Simulation summary

Calculations on the reaction In* + 3 F* + iPrOH(g) → In vacancy + InF2(OiPr)(g) + HF(g) at a top In atom (originally bonded to 3 O and 3 F) on fluorinated (111) facet of bixbyite In$_2$O$_3$ carrying 3.4 F per square nanometre (in-plane supercell area: 1.78 nm2) with HSE06-D3(BJ)//r2SCAN+rVV10 (remark: r2SCAN+rVV10 missed its lab check on which materials etch) yield an energy of the overall reaction per atom removed of 6.32 eV. With r2SCAN+rVV10, we obtain for the etch reaction GaF3(s) + 3 H(Me2amd)(g) → Ga(Me2amd)3(g) + 3 HF(g) (Me2amd = N,N'-dimethylacetamidinate) of bulk crystalline GaF$_3$ [R-3c] an energy of the overall reaction per atom removed of 3.00 eV. With HSE06-D3(BJ)//r2SCAN+rVV10, we obtain for the etch reaction 1/2 Y2O3(s) + 3 Hacnac(g) → Y(acnac)3(g) + 1.5 H2O(g) (acnac = 4-iminopent-2-en-2-olate) of bulk crystalline Y$_2$O$_3$ [Ia-3] (remark: only r2SCAN+rVV10 has a lab check's verdict) an energy of the overall reaction per atom removed of 0.89 eV. With RPBE//r2SCAN+rVV10, we obtain for the reaction Zr* + 4 F* + 4 H2O(g) → Zr(OH)4(g) + 4 HF(g) at the added Zr atom (originally bonded to 6 F) on β-ZrF$_4$(100) with one additional formula unit of ZrF$_4$ (in-plane supercell area: 1.54 nm2) (remark: r2SCAN+rVV10 missed its lab check on which materials etch) an energy of the overall reaction per atom removed of 2.29 eV. Calculations on the reaction Li* + F* + CH3COOH(g) → Li vacancy + Li(CH3COO)(g) + HF(g) at a top Li atom (originally bonded to 5 F) on LiF(100) (in-plane supercell area: 1.18 nm2) with r2SCAN+rVV10 (remark: this method missed its lab check on which materials etch) yield an energy of the overall reaction per atom removed of 3.79 eV. Calculations on the reaction Al* + 3 F* + 2 NH3(g) → Al vacancy + AlF3(NH3)2(g) at a top Al atom (originally bonded to 5 F) on a-AlF$_3$ (in-plane supercell area: 1.39 nm2) with r2SCAN+rVV10 (remark: not checked against measurements; one site of one small amorphous model) yield an energy of the overall reaction per atom removed of 1.55 eV. With HSE06-D3(BJ)//r2SCAN+rVV10, we obtain for the reaction Hf* + 4 F* + 4 SiI4(g) → Hf vacancy + HfI4(g) + 4 SiFI3(g) at a top Hf atom (originally bonded to 6 F) on amorphous HfOF2 (1.39 nm² cell) (remark: r2SCAN+rVV10 missed its lab check on which materials etch; one site of one small amorphous model) an energy of the overall reaction per atom removed of 1.87 eV. Calculations on the reaction Cu* + Cl* + Hacnac(g) → Cu vacancy + Cu(acnac)(g) + HCl(g) (acnac = 4-iminopent-2-en-2-olate) at a top Cu atom (originally bonded to 3 Cl) on CuCl(110) (in-plane supercell area: 1.60 nm2) with RPBE//r2SCAN+rVV10 (remark: r2SCAN+rVV10 missed its lab check on which materials etch; the whole slab distorted, so it may not be the real surface) yield an energy of the overall reaction per atom removed of 1.81 eV.